Computed values

SF4 on an initially clean (110) surface of NiAl (coverage 1.08 per nm², intact) was studied in r2SCAN+rVV10 (remark: this method missed its lab check; at best metastable, as a reacted form is lower in r2SCAN+rVV10), where its ΔE_ads (negative means binding) equals -0.33 eV. layered hexagonal (held flat) AlN with Sc on 27.1% of the cation sites (clamped to the wurtzite phase's (0001) plane at +1% biaxial strain, one quasi-random Al35Sc13N48 cell) was studied in HSE06 on r2SCAN+rVV10 geometries (remark: not checked against measurements), where its valence band maximum relative to that of the wurtzite film, aligned at the anions equals 1.35 eV and its energy of the lowest unoccupied state measured from the wurtzite film's, with the anions as the common reference equals -0.44 eV. Within hybrid DFT (HSE06), monoclinic ZrO2 of space group P21/c doped with Al (12.5% of cation sites) and Si (6.25% of cation sites), compensated by vacancies on 3.12% of O sites (stress-free, one quasi-random Zr26Al4Si2O62 cell) (remark: not checked against measurements; the monoclinic phase is strongly distorted) is found to have an average high-frequency dielectric constant ε∞ of 4.19. Within RPBE//rev-vdW-DF2, N2H4 on the (0001) surface of ruthenium (remark: the same calculation in rev-vdW-DF2 missed its lab check on binding energies) is found to have a harmonic free energy of adsorption at 10 Pa and 200 °C of 0.50 eV, a harmonic free energy of adsorption at 10 Pa and 300 °C of 0.76 eV and a harmonic free energy of adsorption at 10 Pa and 400 °C of 1.01 eV. the third transition state in the aqueous cleavage of the Si-C bond of Si(NH2)3-CH2SiH3 (a cluster model of SiCN) by water (3 further explicit waters, in pure water, associative path; at this point: Si-C breaks and H transfer) was studied in ωB97M-V/SMD//B3LYP-D4, where its Si-C Wiberg bond order (bond to the leaving group) equals 0.14, its intrinsic atomic orbital partial charge on the central silicon atom equals 1.78 e and its leaving C atom charge (IAO) equals -1.22 e. one Ca atom on a substrate-free 1H-MoS2 single layer with an isolated S vacancy in the upper atomic plane of S was studied in RPBE on r2SCAN+rVV10 geometries (remark: the same calculation in r2SCAN+rVV10 missed its lab check), where its E_sheet + E_free atom − E_sheet+atom at the most stable site equals 3.08 eV and its most favourable site energy, adatom on the perfect sheet taken as zero equals -2.33 eV. the second transition state in the aqueous cleavage of the Ge-F bond of [GeF5-F]²⁻ by acid hydrolysis with H3O⁺ (3 further explicit waters, etchant at 1 mol/L, dissociative path; at this point: Ge-O forms) was studied in ωB97M-V/SMD//B3LYP-D4, where its intrinsic atomic orbital partial charge on the central germanium atom equals 1.96 e, its leaving F atom charge (IAO) equals -0.59 e and its Ge-O Wiberg bond order (forming bond) equals 0.03. Within rev-vdW-DF2, atomic Nb adlayer on Si-terminated NbSi2(10-12) (1.53 nm² cell) (remark: not checked against measurements; the surface itself rearranges; lies above a mixture of thinner and denser layers in rev-vdW-DF2; may be far too high, as forms that rebuild the surface were set aside) is found to have an adsorbate formation energy averaged over the layer, 3.9 nm⁻², taking Nb(s) as the zero of energy for Nb of 0.26 eV, an adsorbate formation energy averaged over the layer, 9.1 nm⁻², taking Nb(s) as the zero of energy for Nb of 0.31 eV, an adsorbate formation energy averaged over the layer, 10.4 nm⁻², taking Nb(s) as the zero of energy for Nb of 0.33 eV and an adsorbate formation energy averaged over the layer, 14.3 nm⁻², taking Nb(s) as the zero of energy for Nb of 0.30 eV. The reaction Al-N + H2 → Al-H + H-N of one molecule with one Al-N bond in AlN in the amorphous state (at one 1.79 Å bond picked for a low product, with the attacked Al bonded to 4 N, and the leaving N to 3 Al at angles of 107° and 136° to the bond) was studied in rev-vdW-DF2 on r2SCAN+rVV10 geometries (remark: barely checked against measurements; a learned potential made the glass; probably about 0.2 eV too low, to judge by coupled cluster on molecules; the search is unsure in glasses with a metal; the attacked bond doesn't fully break), where its ΔE‡ (relative to the separated gas molecule and glass) equals 1.77 eV and its energy barrier relative to the most stable pre-reaction complex at the bond equals 0.54 eV. The reaction HfCp2Me2 → Hf(C5H5)2Me* + Me* (HfCp2Me2 = bis(cyclopentadienyl)dimethylhafnium) at a full inhibitor layer of bis(dimethylamino)dimethylsilane (bound by SiMe2(NMe2)2 → SiC4H12N* + C2H6N*; 1.3 per nm²), less one molecule per cell, on bare W(110) (1.48 nm² cell, gas at 10 Pa) was studied in transition-state theory on optB88-vdW//r2SCAN+rVV10 (remark: not checked against measurements; with estimated vibrations), where its log10 of the forward rate per site in s⁻¹ at 250 °C, ignoring the reverse reaction equals 4.1. C2H5(ads) on Rh(111) (1.01 nm² cell) was studied in rev-vdW-DF2, where its mean formation energy per adsorbate at 1.0 per nm², against CH4(g) and H2(g) equals 0.95 eV, its mean formation energy per adsorbate at 2.0 per nm², against CH4(g) and H2(g) equals 0.95 eV, its mean formation energy per adsorbate at 3.0 per nm², against CH4(g) and H2(g) equals 0.95 eV, its mean formation energy per adsorbate at 4.0 per nm², against CH4(g) and H2(g) equals 0.94 eV, its mean formation energy per adsorbate at 5.0 per nm², against CH4(g) and H2(g) equals 1.00 eV and its mean formation energy per adsorbate at 6.0 per nm², against CH4(g) and H2(g) equals 1.09 eV. The reaction Ru(EtCp)2 → Ru(EtCp)* + EtCp* (Ru(EtCp)2 = bis(ethylcyclopentadienyl)ruthenium) at a full inhibitor layer of 3-hexyne (bound by hexyne → C6H9* + ½ H2; 3.4 per nm²), less one molecule per cell, on bare Co(0001) (1.47 nm² cell, gas at 10 Pa) was studied in transition-state theory on optB88-vdW//r2SCAN+rVV10 (remark: not checked against measurements; from a constrained structure, not a true saddle; with estimated vibrations), where its log10[k(250 °C)/s⁻¹] for the adsorbed precursor state reacting equals -13.7. Within r2SCAN+rVV10, a full inhibitor layer of phenol (bound by phenol + OH* → C6H5O* + H2O) on a-Al2O3 slab with 7.2 surface OH per nm² (1.11 nm² cell, 3.6 molecules per nm²) (remark: one patch of a glass that a learned potential made; the slab has a lower form) is found to have a maximum pinhole diameter after loss of the most weakly bound molecule of 3.8 Å, a fraction of surface area covered by the molecules' vdW spheres of 0.92, a largest pinhole diameter of 1.3 Å and an average elevation of the molecules' outermost atoms above the surface of 3.8 Å. An Al interstitial in cubic OsAl [Pm-3m] was studied in LAK + defect scattering theory (remark: not checked against measurements; a host atom left its site as it relaxed; spin-orbit coupling would change it), where its residual resistivity per atomic percent in the dilute limit equals 13.1 μΩ cm per at.%. the gas-phase dissociative ionization e⁻ + Ge(vinyl)2 → Ge(vinyl)⁺ + C2H3 + 2 e⁻ was studied in B2GP-PLYP-D3(BJ)//ωB97X-D3(BJ) (remark: not checked against measurements), where its thermochemical threshold at 0 K equals 10.07 eV. A Hf atom (bonded to 6 O at 2.02 to 2.25 Å; 0.6 Å into the amorphous HfO2 from the interface) in a stack of a-HfO2/a-In2O3 stack was studied in hybrid DFT (HSE06) (remark: one small model of the interface), where its ground-state IAO charge of Hf equals 1.65 e. Within rev-vdW-DF2//r2SCAN+rVV10, the reaction HBpin → C6H12BO2* + H* (by C-H scission; HBpin = pinacolborane) on clean (111) facet of Cu (0.88 nm² cell) (remark: r2SCAN+rVV10 missed its lab check on barriers) is found to have an activation energy from the adsorbed state of 1.44 eV and an apparent barrier (transition state vs. separated reactants) of 0.98 eV. Mg-Zr co-doped wurtzite Al0.75Sc0.25N with 8.33% Mg and 8.33% Zr on the cation sites (stress-free, one quasi-random Al28Sc12Zr4Mg4N48 cell) was studied in DFT (r2SCAN) (remark: the same calculation in r2SCAN+rVV10 missed its lab check), where its optical dielectric constant normal to the c-axis equals 5.10 and its high-frequency dielectric constant parallel to the c axis equals 5.37. Within HISS + one-dimensional multiphonon theory with HSE06 coupling, a Co-on-Ga substitution in monoclinic indium gallium zinc oxide (InGaZnO4) [P2/m] (with its cations ordered, net spin 4 μB at charge 0 and 3 μB at charge -1) (remark: other routes probably dominate; such values missed their lab check badly, and real capture can be far faster) is found to have a direct multiphonon electron capture cross-section at 300 K, charge state 0 of 3.7e-19 cm² and a direct nonradiative multiphonon hole capture cross section at T = 300 K, initial charge state -1 of 9.5e-18 cm². the vapor-phase abstraction reaction of IrH(CO)4 with hydrogen atoms producing Ir(CO)4 and H2 was studied in ωB97M-V//ωB97X-D3(BJ) (remark: this method missed its lab check on transition metals' reaction enthalpies; strong spin-orbit coupling is left out), where its enthalpy of reaction at 298 K equals -118.5 kJ mol⁻¹, its reaction Gibbs energy ΔrG at 100 °C and 1 bar equals -124.2 kJ mol⁻¹, its reaction Gibbs energy ΔrG at 200 °C and 1 bar equals -125.7 kJ mol⁻¹, its reaction Gibbs energy ΔrG at 300 °C and 1 bar equals -127.2 kJ mol⁻¹ and its reaction Gibbs energy ΔrG at 400 °C and 1 bar equals -128.5 kJ mol⁻¹. Within transition-state theory on rev-vdW-DF2//r2SCAN+rVV10, the reaction RuCp2 → C10H9Ru* + H* (by C-H scission, with the H going to the surface's N; RuCp2 = bis(cyclopentadienyl)ruthenium) at a full inhibitor layer of 3-hexyne (bound by hexyne → C6H9* + ½ H2; 2.8 per nm²), less one molecule per cell, on pristine TiN(100) (1.78 nm² cell, gas at 10 Pa) (remark: not checked against measurements; the product can fall back, so it assumes a further step that takes 1 s; with estimated vibrations) is found to have a log₁₀ of the net reaction rate per surface site (s⁻¹) at 150 °C, side reactions ignored of -18.4, a log₁₀ of the net reaction rate per surface site (s⁻¹) at 250 °C, side reactions ignored of -17.2 and a log₁₀ of the net reaction rate per surface site (s⁻¹) at 350 °C, side reactions ignored of -16.4. Within r2SCAN-D4//ωB97X-D3(BJ), the gas-phase dissociative ionization e⁻ + GeMe3(NSi2H6) → GeMe2(NSi2H6) + CH3⁺ + 2 e⁻ (remark: not checked against measurements) is found to have a thermochemical threshold at 0 K of 13.28 eV. Within one-shot HSE06 on r2SCAN+rVV10 orbitals and geometries, a free-standing (001) slab of monoclinic (P21/c) Hf0.5Zr0.5O2 with 6 cation layers (Hf and Zr in alternate planes, with 2 × (O added as a peroxide) on each face per 27 Å² cell) (remark: not checked against measurements; the k-mesh can miss a band edge) is found to have an electron affinity (E_vac − bulk EC), higher-E_vac face of 4.07 eV and a bulk-referenced electron affinity (lower-vacuum-level side) of 4.04 eV. Ce-alloyed polar Pca2₁ HfO2 with Ce on 18.8% of cation sites (stress-free, one quasi-random Hf26Ce6O64 cell) was studied in DFT (r2SCAN), where its mean static dielectric constant at fixed strain equals 26.0, its static relative permittivity εr along the long axis a at constant strain equals 22.4, its ε22^S (static) equals 27.1 and its polar-axis (c) static dielectric constant, strain-clamped equals 28.5. Within rev-vdW-DF2, the reaction Cu(dmap)2* → Cu(dmap)* + dmap* on Al-terminated θ-CuAl2(001) precovered with 5.5 CH3 per nm² (1.83 nm² cell, dmap: 1-dimethylamino-2-propoxide) (remark: this method missed its lab check on clean surfaces' barriers; the surface itself rearranges; the layer rearranges into a higher form than its reference, and a lower one may exist; it binds differently on the clean surface) is found to have a TS energy shift, covered minus clean surface, gas-referenced of 1.08 eV. An In atom (with a share of the trapped electrons; neighbours O at 2.08, 2.18, 2.20 and 2.32 Å; nearest metal Zn at 3.10 Å; 3.29 Å from the defect) at an O vacancy holding one H (charge -1; as H on metal; the missing O was bonded to 4 Zn; nearest metals Zn at 1.9 Å, Zn at 2.1 Å, Zn at 2.1 Å, Zn at 2.8 Å and Zn at 3.0 Å) in amorphous In-Ga-Zn oxide (In:Ga:Zn = 1:1:4) was studied in LAK on r2SCAN geometries (remark: such values missed their lab check, which had only other elements; a learned potential made the glass; it may ionize in a larger cell; metals trap two of the electrons, and in HSE06 such forms are almost never as stable as charge +1), where its quadrupole coupling constant C_Q of ¹¹⁵In equals -242 MHz and its electric-field-gradient (EFG) asymmetry η equals 0.48. Within harmonic transition-state theory on optB88-vdW//rev-vdW-DF2, the dissociation of adsorbed CpH into adsorbed Cp and H on Al/Ir-terminated IrAl(110) (remark: the same calculation in rev-vdW-DF2 missed its lab check on barriers) is found to have a log10 of the forward rate coefficient in s⁻¹ at 200 °C of 3.2, a log10 of the forward rate coefficient in s⁻¹ at 300 °C of 5.0, a log10 of the forward rate coefficient in s⁻¹ at 400 °C of 6.2, a 300 °C reverse rate constant per site at unit coverages, log10(k/s⁻¹) of 3.8 and a log10 of the reactive sticking coefficient at 300 °C of 0.0. HfCl4 adsorbed on a full inhibitor layer of 1,2-ethanedithiol (bound by ethanedithiol + NH2* → C2H5S2* + NH3; 3.4 per nm²) on NH2/NH-terminated amorphous Si3N4 (4.3 NH2/nm², 4.3 NH/nm²) (1.16 nm² cell) was studied in r2SCAN+rVV10 (remark: not checked against measurements; one patch of a glass that a learned potential made; the reference layer relaxed to a lower form; the slab has a lower form), where its molecular E_ads, negative for exothermic adsorption equals -1.26 eV. Within LAK on r2SCAN geometries, an O atom (bonded to 4 In at 2.14 to 2.34 Å) in amorphous In2O3 (defect-free, quenched sample 4) (remark: such values missed their lab check; a learned potential made the glass) is found to have a ¹⁷O quadrupolar coupling constant C_Q of 2.11 MHz. Within one-shot HSE06 on r2SCAN+rVV10 orbitals and geometries, a free-standing slab model of the anatase (I41/amd) TiO2 (100) surface containing 8 cation layers (2×1 cell, with 2 H2O taken up on each face per 72 Å² cell) (remark: not checked against measurements; sensitive to the arrangement of H; one-shot gaps come out too wide in this compound; the k-mesh can miss a band edge) is found to have an E_vac − E_CBM(bulk) averaged over both faces of 3.69 eV. A La-on-Hf substitution next to a missing O atom in monoclinic hafnium(IV) oxide (on the O site with 3 Hf neighbours at a mean 2.08 Å, net spin 0 μB at charge +1 and 1 μB at charge 0) was studied in DFT (r2SCAN) (remark: the host also self-traps holes; such barriers missed their lab check, and real ones can be far lower), where its classical barrier to hole trapping by the defect in charge state 0, from configuration-coordinate curves equals 1.13 eV and its Eb (Marcus), hole capture, q = 0 equals 0.85 eV. MoO2Cl2 adsorbed on a full inhibitor layer of ethanol (bound by EtOH + OH* → C2H5O* + H2O; 4.7 per nm²) on a-Ta2O5 slab with 4.7 surface OH per nm² (1.27 nm² cell) was studied in transition-state theory on rev-vdW-DF2//r2SCAN+rVV10 (remark: not checked against measurements; one patch of a glass that a learned potential made; the slab has a lower form; with estimated vibrations), where its log10 k_des (k_des in s⁻¹) for desorption of the intact molecule at 250 °C equals 12.6.